DFT results

1. Cd2Ni3Pd4PtSc4Zn2 [Fmm2, No. 42]: SG4 (remark: doubtful: it includes the strain energy of another functional's geometry) mixing energy relative to Sc2Pt2Pd2ZnCd and Sc2Ni2Pd2ZnCd in the P-4m2 structure 2.817 meV/atom
2. AlNbNi2 [P6_3/mmc, No. 194]: PBEsol+DMFT largest paramagnetic-state d-shell local moment at long times 0.065 Bohr magnetons, largest unscreened (instantaneous) d-shell local moment 1.756 Bohr magnetons, quasiparticle mass enhancement factor m*/mb 1.263
3. Ba4InMg [P4/mmm, No. 123]: PET-MAD-S 1.6 (machine-learned potential) (remark: without LO-TO splitting) highest-frequency Γ mode without LO–TO splitting 157 1/cm
4. Au2CuNi3Sn6 [P-31m, No. 162], (11-20) facet, 10.6 Å thick layer: r2SCAN D(E) averaged from about 0.2 eV below to about 0.2 eV above EF 0.560 states/eV per atom
5. bcc Au, Ca(Au), sublattice concentration 1/32: r2SCAN D(E) averaged from about 0.4 eV below to about 0.4 eV above EF 0.263 states/eV per atom
6. AlC2SiTi4 [P-6m2, No. 187], (11-20) facet, 7.6 Å thick layer: r2SCAN electron work function 3.3 eV
7. Fe8Zn [I4/mmm, No. 139]: r2SCAN+rVV10 D(E) averaged from about 0.2 eV below to about 0.2 eV above EF 0.626 states/eV per atom, spin polarization P close to the Fermi level -50.48 %, highest spin magnetic moment among all atomic sites 2.806 Bohr magnetons
8. BiN2SnTi4 [P-6m2, No. 187], V(Bi) (q = 0), vs. pure elements, 32 atoms/cell: PBEsol (remark: doubtful) E_f 0.7 eV
9. CaYAuGe [F-43m], Si substituting for Ge, 1 in 8: optB88-vdW (remark: doubtful: it includes the strain energy of another functional's geometry) substitution energy 0.5 eV
10. Pt2S3Se [Pm], neutral S vacancy (site 2 of 3), 24-atom cell, from the pure elements: PET-MAD-S 1.6+D3(BJ) (machine-learned potential) E_f 2.5 eV
11. ordered SrGa1.5Al2.5 [C222, No. 21], Zn(Al) (site 2 of 4), sublattice concentration 1/15: r2SCAN substitution energy -0.1 eV
12. RhPt2Ni2Al5 [P4/mmm]: r2SCAN enthalpy of formation -0.9 eV atom⁻¹